Ti2Cr2C3 (titanium chromium carbide) in R-3m; PBEsol (remark: without LO-TO splitting); highest phonon wavenumber at q = 0 (without LO–TO splitting) 711 cm^-1
La2PtSe (lanthanum platinum selenide) in R-3m; PBEsol (remark: without LO-TO splitting); highest phonon wavenumber at q = 0 (without LO–TO splitting) 152 cm^-1
LaCrAs2 (lanthanum chromium arsenide) in R-3m; MACE-MPA-0 (machine-learned potential) (remark: without LO-TO splitting); highest phonon wavenumber at q = 0 (without LO–TO splitting) 228 cm^-1
TiRuRhIn in F-43m; PBEsol (remark: without LO-TO splitting); highest phonon wavenumber at q = 0 (without LO–TO splitting) 215 cm^-1
AuCuF6 (gold copper fluoride) in R-3; PBEsol (remark: without LO-TO splitting); highest phonon wavenumber at q = 0 (without LO–TO splitting) 554 cm^-1
CaPt2AlSi (calcium platinum aluminum silicide) in P4/nmm; PBEsol (remark: without LO-TO splitting); highest phonon wavenumber at q = 0 (without LO–TO splitting) 372 cm^-1
Sr-Rh-Ga compound SrRhGa in P4/nmm; PBEsol (remark: without LO-TO splitting); highest phonon wavenumber at q = 0 (without LO–TO splitting) 233 cm^-1
Ba-Pt-Al compound Ba2PtAl in R3m; PBEsol (remark: without LO-TO splitting); highest phonon wavenumber at q = 0 (without LO–TO splitting) 275 cm^-1
Hf4ZrS5Se5 in Cm; rVV10 (remark: without LO-TO splitting); highest phonon wavenumber at q = 0 (without LO–TO splitting) 299 cm^-1
Ta-W-Mo compound TaWMo4 in Cmmm; PET-OMat-S (machine-learned potential) (remark: without LO-TO splitting); highest phonon wavenumber at q = 0 (without LO–TO splitting) 266 cm^-1
Co-Pt-Ni compound CoPt6Ni5 in Cmmm; EAM (force field) (remark: without LO-TO splitting); highest phonon wavenumber at q = 0 (without LO–TO splitting) 245 cm^-1
Nb2WCN2 in P-6m2; PBEsol (remark: without LO-TO splitting); highest phonon wavenumber at q = 0 (without LO–TO splitting) 692 cm^-1
Hf6GeAs2 in P-62m; PET-OMat-S (machine-learned potential) (remark: without LO-TO splitting); highest phonon wavenumber at q = 0 (without LO–TO splitting) 279 cm^-1
Ti-Ir-Pt compound TiIrPt in P63/mmc; MACE-MPA-0 (machine-learned potential) (remark: without LO-TO splitting); highest phonon wavenumber at q = 0 (without LO–TO splitting) 266 cm^-1
SrAu2SnSe4 (strontium gold tin selenide) in I222; r²SCAN (remark: without LO-TO splitting); highest phonon wavenumber at q = 0 (without LO–TO splitting) 233 cm^-1
Ti-Ru-Pt compound Ti3Ru2Pt in P4/mmm; PBEsol (remark: without LO-TO splitting); highest phonon wavenumber at q = 0 (without LO–TO splitting) 295 cm^-1